In the lab, PtMo3 (A15, Pm-3n) at ambient pressure shows a band gap of 0 eV (a metal, no gap). HSE06 predicts that A15 PtMo₃ (space group Pm3̄n, no. 223) (under 10 GPa) has a calculated bandgap of 0.00 eV.